Calculated properties

Within BEEF-vdW, As2SbTe3 (P-3m1) (remark: doubtful: it includes the strain energy of another functional's geometry) is found to have an energy of formation of 0.03 eV per atom.
GeAs4S7 (P-3m1) was studied in r²SCANh, where its calculated smallest direct gap equals 1.086 eV.
Ta6TiV3Ag2 (I4mm) (on the lattice of Zr6TiV3Ag2) was studied in r²SCAN (remark: doubtful), where its density of states within about 0.4 eV of the Fermi level equals 1.232 states/eV per atom.
Within r²SCAN, Nb$_{3}$Cr (C2/m, monoclinic) is found to have a lattice constant a of 5.428 Å, a lattice constant b of 9.070 Å, a lattice constant c of 3.184 Å, a density of 8.362 g/cm³, a mean distance to the nearest neighbour of 2.677 Å and a β of the conventional cell of 123.1 °.